DFT results

optB88-vdW//rev-vdW-DF2 predicts that atomic H adsorbed on Ru(10-15) precovered with 1.8 PhEt per nm² (1.69 nm² cell, PhEt: ethylbenzene) (remark: the same calculation in rev-vdW-DF2 missed its lab check on clean surfaces) has a formation energy relative to H2(g) of -0.61 eV. LAK on r²SCAN geometries predicts that an O atom (bonded to 2 In and 2 Zn; 3.62 Å from the defect) at interstitial H (charge -1; as a hydroxyl; nearest metals Zn at 2.4 Å, Zn at 2.6 Å, In at 2.8 Å, Zn at 3.2 Å and In at 3.3 Å) in reduced-density amorphous InGaZnO4 (ρ = 5.53 g cm⁻³) (remark: such values missed their lab check; a learned potential made the glass; metals trap two of the electrons, and in HSE06 such forms are almost never as stable as charge +1) has an oxygen-17 quadrupolar coupling C_Q of 0.95 MHz. r²SCAN+rVV10 gives a slab model of the orthorhombic Pca21 Hf0.5Zr0.5O2 (101) surface (free-standing, 8 cation layers) (polarization along the c axis, alternating Hf/Zr layers, bare surfaces) (remark: not checked against measurements) a mean M–(μ_2-O) bond distance on the face with positive bound charge of 2.01 Å, a mean net Bader charge of O coordinated to 2 metal atoms at the positive polar face of -1.25 e, a mean M–(μ_3-O) bond distance on the face with positive bound charge of 2.14 Å and a mean net Bader charge of O coordinated to 3 metal atoms at the positive polar face of -1.32 e. HSE06 gives oxygen interstitial (O_i) in amorphous In-Ga oxide with In:Ga = 1:1 (site relaxing to a peroxide at q = 0, first O: d(O–Ga) = 1.93, 1.94 Å, second O: d(O–Ga) = 1.98 Å, d(O–In) = 2.15 Å) (remark: a learned potential made the glass; not checked against measurements, and a related check on crystals missed; the RPA puts such levels lower in energy; one site in one model; includes a lasting rearrangement of the glass) a (0/-2) CTL below the CBM of 1.33 eV. r2SCAN gives an O atom (neighbours Ga at 1.81 Å (which has 5 O), In at 2.13 Å (6 O), In at 2.18 Å (6 O)) in In-Ga-Zn oxide (amorphous, 3:1:1 metal atomic ratio) (quenched, defect-free, sample ID 1) (remark: not checked against measurements; a learned potential made the glass) an initial-state O 1s binding energy relative to the average for oxygen in the defect-free film of -0.19 eV. HSE06 (relaxed in HSE06) gives interstitial F in amorphous In-Ga-Zn oxide (In:Ga:Zn = 1:3:6) (at a site where it rests at charge -1 as a fluoride ion, with F bonded to Zn at 2.00 Å, Zn at 2.19 Å, Zn at 2.26 Å, Fermi level at the conduction band minimum, against ½F2) (remark: a learned potential made the glass; not checked against measurements; one site in one model) a defect formation energy E^f[X^q] for q = -1 of -3.30 eV. HSE06 on r²SCAN geometries predicts that cadmium-doped InAs (F-43m) with a dopant concentration of 5.6×10²⁰ atoms/cm³ (3.12% of the indium replaced) (periodically repeated neutral impurity, at the pure host's r2SCAN+rVV10 lattice constants, SOC not included) (remark: this method missed its lab check) has an absorption-edge blueshift of 0.369 eV, a hole optical mass of 0.450 mₑ and an unscreened free-carrier plasma energy of 1.30 eV. HSE06 ΔSCF on r²SCAN+rVV10 geometries predicts that a surface N atom (bonded to 3 Si, and to Hf of the adsorbate; 1.4 Å below the adsorbate-free surface's top heavy atom) beside reacted HfI4 (split into HfI3 (on N) and I (on Si)) on amorphous Si3N4 with NH2 and NH surface densities of 4.3 and 4.3 nm⁻², respectively (coverage 0.86 × 10¹⁴ cm⁻²) (remark: its lab check passed, but had no case like this; one small patch, and a learned potential made the glass; the surface is metastable, as it has a lower form; other products may be lower) has a binding energy E_b of the nitrogen 1s level with respect to the vacuum level of the surface without adsorbates (calibrated to one measured line) of 402.03 eV and a N 1s chemical shift referenced to the substrate's own N 1s line of 0.96 eV.